Within hybrid DFT (HSE06), MgAg2GeSe4 [I-4] (uniaxial [100] strain of +0.8%) is found to have a calculated E_g^dir of 1.591 eV, an E(ε) − E(0) of 0.150 meV per atom and a uniaxial tensile stress (negative in compression) of 0.226 GPa.
Within PET-MAD-S 1.6+D3(BJ) (machine-learned potential), FrRbAg2Te2 [P-3m1] is found to have a bulk elastic modulus of 25 GPa.